DFT results

## Ag1 Cs1 F2 (R-3m, rhombohedral)
PBE+D3(BJ) results
mean electron effective mass: 0.46 electron masses

## aluminum monoxycarbide (P-6m2, hexagonal)
GGA-PBE results
volume: 11 Å³ per atom